Simulation summary

monoclinic hafnium(IV) oxide [P21/c, #14], N_i-N_i, charge +2, at a 3-fold site of O, C1 symmetry, local vibrational mode: the 3rd highest of 4 | DFT-r2SCAN | KE(N)/KE(mode) for one of the defect's two N atoms: 0.70 | squared amplitude of the normalised mass-weighted eigenvector on one O atom at a distance of 1.35 Å from the defect N: 0.19 | squared amplitude of the normalised mass-weighted eigenvector on one O atom at a distance of 1.31 Å from the defect N: 0.09
amorphous mixed oxide of indium, gallium and zinc in the atomic proportions 5:1:3, O atom (bonded to 2 In and 2 Zn; 2.92 Å from the defect) at interstitial H (charge -1; as H on metal; nearest metals In at 1.8 Å, In at 2.3 Å, In at 2.4 Å, Zn at 2.7 Å and In at 3.4 Å) | DFT-r2SCAN (remark: not checked against measurements; a learned potential made the glass; usually not the lowest form at this charge; includes a lasting rearrangement of the glass; without the cell's charged background, about 0.2 eV higher per unit of positive charge; with the core hole its sign may differ) | O 1s binding energy shift without final-state effects, relative to the O average in the defect-free film: -0.07 eV | initial-state contribution to the O 1s binding energy shift, referenced to the same atom with no defect present: -0.06 eV
amorphous InGaZnO4 (a-InGaZnO4), O atom (bonded to 1 In, 1 Ga and 1 Zn; 3.20 Å from the defect) at interstitial H (charge -1; as H on metal; nearest metals Zn at 1.7 Å, In at 1.9 Å, Zn at 2.6 Å, Zn at 3.4 Å and Ga at 3.4 Å) | DFT-r2SCAN (remark: such values missed their lab check; a learned potential made the glass; usually not the lowest form at this charge) | NQCC C_Q for ¹⁷O: 5.94 MHz | EFG tensor asymmetry: 0.47
β-gallium sesquioxide, N_i defect, spin-polarized, total moment 2 μB at charge state +1 and 1 μB at charge state 0, not the lowest-energy structure but a metastable one at charge state +1 | DFT-HSE06 (remark: such energies were too low in their lab check) | vertical transition energy for radiative electron capture, initial charge state +1: 0.56 eV | vertical electron photoionization energy of the defect in charge state 0: 3.42 eV
bare Ir(111), C atom (bonded to O and Co, and to Ir of the surface) of intact adsorbed CoCp(CO)2, coverage 0.98 per nm² | r2SCAN+rVV10 (remark: partly dissociated, with a bond stretched by over 18%; at best metastable, as a reacted form is lower) | internuclear distance of the carbon-oxygen bond: 1.17 Å | internuclear distance of the carbon-cobalt bond: 2.03 Å | carbon–iridium bond distance to the surface: 1.91 Å | z coordinate relative to the highest non-hydrogen atom of the slab without adsorbate: 2.1 Å
the reaction Mo(HN(CH3)2)(N(CH3)2)(NH2)* → Mo(N(CH3)2)(NH2)* + HN(CH3)2* on Mo/N-terminated β-Mo2N(001) | harmonic transition-state theory on optB88-vdW//rev-vdW-DF2 (remark: the same calculation in rev-vdW-DF2 missed its lab check on barriers; only an estimate, as no saddle converged) | base-10 logarithm of the forward reaction rate constant in s⁻¹ at 200 °C: 5.4 | base-10 logarithm of the forward reaction rate constant in s⁻¹ at 300 °C: 6.9 | base-10 logarithm of the forward reaction rate constant in s⁻¹ at 400 °C: 7.9 | log10 of the reverse rate coefficient in s⁻¹ per surface site at 300 °C, for unit coverages of the reacting species: 4.8
the aqueous conversion of [Ga(C3H6NO3)(H2O)4]²⁺ (octahedral, singlet, ligand bound by 1 amine N and 1 carboxyl O, protonated at alcohol O) to [Ga(C3H7NO3)(OH)(H2O)4]²⁺ (octahedral, singlet, ligand bound by 1 carboxyl O, protonated at alcohol O and amine N), balanced by liquid water; ligand, in any protonation state: L-serinate | ωB97M-V/SMD//B3LYP-D4 with 12 explicit outer waters and a learned potential's vibrations (remark: not checked against measurements; unsure by about 10 kJ/mol) | Gibbs energy change under standard-state conditions at 25 °C: 13.0 kJ/mol
the aqueous cleavage of the Si-O bond of Si(OH)3-OSi(OH)3 (a cluster model of SiO2) by H3PO4, 3 further explicit waters, etchant at 1 mol/L, associative path | ωB97M-V/SMD//B3LYP-D4 (remark: this method missed its lab check) | electronic energy ΔE of the prereaction complex referenced to the free reactants: -70.3 kJ/mol | ΔE‡_el (separated reactants → TS1, Si-O bond formation): -27.5 kJ/mol | ΔE_el (separated reactants → INT1 adduct): -28.7 kJ/mol | electronic energy of TS2 (H transfer) relative to the separated reactants: -2.3 kJ/mol | relative electronic energy of the second intermediate (adduct, separated reactants set to zero): -3.7 kJ/mol | electronic energy change from the separated reactants to transition state 3 (Si-O bond dissociation): -5.1 kJ/mol